NbPd$_2$Al$_3$ (P4/mmm, #123)
functional: r²SCAN
incompressibility: 166 GPa

Sc4Zn3Ga (R-3m)
functional: r²SCAN
incompressibility: 84 GPa